DFT results

crystal	symmetry	case	theory	heat of solution of P [eV]	heat of solution of P at saturation [eV]	change of volume by one atom of P [Å³]
tetragonal Co6AlSi	P4/mmm	single phosphorus impurity atom	r2SCAN	-0.88	0.49	-1.9
orthorhombic HfTa5Mo6	Immm	single phosphorus impurity atom	r2SCAN	-1.05	2.49	-2.4
tetragonal Hf4N5	I4/m	single phosphorus impurity atom	r2SCAN	1.09	1.59	11.0
CaF2-type cobalt disilicide	-	single phosphorus impurity atom	r2SCAN	-0.27	0.18	-1.1
Hf3TiN4	R-3m	dilute P solute	r2SCAN	0.43	2.38	12.1
orthorhombic NiPdSi2	Pmc21	single phosphorus impurity atom	r2SCAN	0.28	0.58	0.2
inverse Heusler Fe2CoGa	-	single phosphorus impurity atom	r2SCAN	-0.66	0.25	-4.3
orthorhombic Zr3InN	Cmcm	single phosphorus impurity atom	r2SCAN	-2.59	0.78	-11.9
HfZr3N4	R-3m	dilute P solute	r2SCAN	-0.38	2.50	12.4